First-principles data

At the PBEsol on r2SCAN geometries level, diffusion of interstitial Mn in AlTi₂N [P6₃/mmc] shows a Mn magnetic moment at the saddle point of 2.03 μ_B.